rhombohedral ZnCd2BeTe4 [#160], +2% (0001) biaxial strain by HSE06 -> computed band-gap energy 1.88 eV
rhombohedral MoLiCl6 [#148] by PBEsol -> density ρ 2.965 g/cm^3, mean nearest-neighbor separation 2.348 Å, a-axis length 6.093 Å, c-axis length 16.49 Å, average nearest-neighbor distance at the 6-coordinate Li site 2.538 Å
cubic In5Al3Ni4 [#215] by r2SCAN -> V/N 17.8 Å³ per atom
ScSnO2 [R-3m], on the lattice of InSnO2 by HSE06 -> computed band-gap energy 0.00 eV
monoclinic PtSeSO8 [#8], +1.6% (010) biaxial strain by HSE06+D3(BJ) -> computed band-gap energy 3.58 eV
CaMg2P2O8 [P-3] by r²SCAN+rVV10 -> V/N 13.3 Å³ per atom
Sn3Si2 [R-3m] by r²SCAN+SOC -> average DOS within approximately ±0.2 eV of the Fermi level 0.024 states/eV per atom
monoclinic Hf2ZrCaO7 [#5] by LMBJ -> computed band-gap energy 6.02 eV